Calculated properties

compound, symmetry, system, method, electron affinity [eV]
CsKPtCl3Br3, R3m, "(11-20) surface, 3.7 Å film", r2SCAN+D3(BJ)-ATM, 4.53